Simulation summary

Within PET-OMAD-S (machine-learned potential), Sn2SiC3 (space group Imm2) is found to have a polycrystalline longitudinal sound velocity of 6.854 km s⁻¹, a shear sound speed (polycrystalline) of 4.005 km s⁻¹ and a Debye temperature (elastic) of 550.7 K.

TaBS (space group R-3m) (on the lattice of TaBSe) was studied in rVV10, where its wavenumber of the lowest-lying optical phonon at the Brillouin zone centre (negative if imaginary) equals 100.7 cm^-1.